Computed values

Within PET-OMAD-S (machine-learned potential), Ba3ZrTi2O9 (Pmm2, #25) (pressure: 3 GPa) is found to have a volume of 13.2 Å³/atom.
Within PBEsol, CoPd3Ge2 (Amm2) is found to have a volume of 14.4 Å³/atom.
Within PBE, HfZr3N4 (Cmmm) (-0.8% biaxial strain in the (010) plane) is found to have a volume of 11.9 Å³/atom.
Ga4AlAs5 (I-4, #82) was studied in PBE, where its hole mass (harmonic mean over directions) equals 0.079 m_e.
Within r2SCAN, a two-dimensional structure of ZrSnS4 is found to have an ionization potential of 6.94 eV.
Within PBEsol, Mg2ZrTiO6 (I4mm) is found to have an electron effective mass of 0.50 m_e.
HfVSe4 (P-3m1, #164) (+2% biaxial strain in (0001), no Poisson relaxation) was studied in PBE, where its magnetic moment equals 0.19 μB/atom.
Within PBE, strontium hafnate (Amm2, #38) is found to have a volume of 14.4 Å³/atom.